Computed values

## RbCdYBr5Cl (P1, triclinic)
r²SCAN results
atomic volume: 37.1 A^3/atom